Calculated properties

Q: What does ωB97X-D3(BJ) give for the gas-phase protolysis MoO2(acac)2 + N2H4 → MoO2(NH2NH)(acac) + Hacac (Hacac: acetylacetone (enol), acac: acetylacetonate)?
A: The distance between the Mo and O atoms of the reacting bond in the first reactant is 2.00 Å, the Mayer bond order (MBO) of the reactive Mo–O bond in the first reactant is 0.95, the Hirshfeld charge of Mo in the first reactant is 0.93 e, the reacting H-N bond distance in reactant 2 is 1.02 Å and the Mayer bond order of the reacting H-N bond in the second reactant is 0.99.